DFT results

At the PET-OMAD-S (machine-learned potential) level, a neutral native Si interstitial (Si(i)) in ordered Sn0.5Ge0.0625Si0.4375 [P-4] (32-atom supercell, elemental reference states) shows a formation energy E_f of 2.35 eV.